{"compound": "a-InGaZnO4 (cooling rate 3 K/ps)", "system": "Zn atom (bonded to 4 O at 1.89 to 2.04 Å), non-defective cell, melt-quench realization 4", "method": "r2SCAN with semicore states", "remark": "such values missed their lab check; a learned potential made the glass", "electric quadrupole interaction constant C_Q(⁶⁷Zn) [MHz]": 19.4}